First-principles data

| compound | space group | system | method | electron affinity [eV] |
|---|---|---|---|---|
| Zn2HgCdTe4(010) | No. 8 | slab thickness = 6.6 Å | HSE06 hybrid DFT | 3.4 |
| V2Sr2O7(110) | No. 12 | slab thickness = 5.9 Å | DFT (PBEsol) | 2.9 |